DFT results

BiSb3 (space group No. 166) was studied in r2SCAN+rVV10, where its DOS at EF with SOC equals 0.10 per eV per atom.
Within r2SCAN+rVV10, ordered Mg0.5Hg0.5Se (space group No. 1) is found to have a formation energy of -0.80 eV per atom.
Mg3Ni2Si (space group Fd-3m) was studied in r2SCAN, where its closest Ni–Si contact distance equals 2.41 Å and its closest Mg–Ni contact distance equals 2.71 Å.
Within r2SCAN+rVV10, KNaMg2Sb2 (space group P4mm) is found to have an average atomic basin volume of potassium from Bader analysis of 22.6 Å3, an average atomic basin volume of sodium from Bader analysis of 12.3 Å3, an average atomic basin volume of magnesium from Bader analysis of 7.6 Å3 and an average atomic basin volume of antimony from Bader analysis of 63.2 Å3.
CrAl7 (space group Fm-3m) was studied in r2SCAN, where its volume-specific absorption cross-section σ_abs/V of a small sphere in H₂O (400–700 nm) equals 7.9 μm²/μm³ and its volume-specific absorption cross-section σ_abs/V of a small sphere in H₂O (700–1350 nm) equals 2.6 μm²/μm³.
Within r2SCAN+rVV10, La5Bi4Te (space group Immm) is found to have an average atomic basin volume of lanthanum from Bader analysis of 25.1 Å3, an average atomic basin volume of bismuth from Bader analysis of 47.0 Å3 and an average atomic basin volume of tellurium from Bader analysis of 44.6 Å3.
Within r2SCAN, C40 NbSi2 (space group No. 180) is found to have an occupation n_4d per Nb atom of 4.6, a centre of gravity of the occupied Nb 4d states with respect to the Fermi energy of -2.88 eV, an occupation n_3p per Si atom of 2.6 and a centre of gravity of the occupied Si 3p states with respect to the Fermi energy of -4.21 eV.
Within r2SCAN, YMn3Si2 (space group No. 12) is found to have a formation energy of -0.50 eV per atom.
Sc2Pd8Au (space group No. 12) was studied in r2SCAN, where its DOS at EF with SOC equals 0.37 per eV per atom.
Within r2SCAN, ScPd9Cu2 (space group No. 123) is found to have a L* value of 81, a CIE a* of 3, a CIELAB yellow-blue coordinate b* of 0.00 and a chroma (C*ab) of 3.
Within HSE06, MgSc2SnO6 (space group No. 146) is found to have a calculated smallest valence-to-conduction band separation at the same k-point of 5.57 eV, a calculated Eg (with SOC) of 5.56 eV and a calculated smallest direct gap including spin–orbit coupling (SOC) of 5.56 eV.
Within r2SCAN, La3IrAu (space group No. 2) is found to have an occupation n_5d per La atom of 2.2, a centre of gravity of the occupied La 5d states with respect to the Fermi energy of -2.06 eV, an occupation n_4f per La atom of 0.2, a centre of gravity of the occupied La 4f states with respect to the Fermi energy of -2.11 eV, an occupation n_5d per Ir atom of 7.9 and a centre of gravity of the occupied Ir 5d states with respect to the Fermi energy of -2.79 eV.